formula, symmetry, system, functional, remark, highest spin magnetic moment among all atomic sites [Bohr magnetons]
ReCs2FBr5, No. 107, -, HSE06, not the ground state, 1.656
HfZr2TiMo2O12, P1, -, HSE06, -, 1.699
Sn4VS3Se7, No. 156, "Sb-for-Sn substitution (site 2 of 4), on 1 of 12 sublattice sites", HISS, -, 2.051
Ruddlesden-Popper Sr3Fe2O6, I4/mmm, "(101) surface, 11.2 Å film", HSEsol, not the ground state, 3.994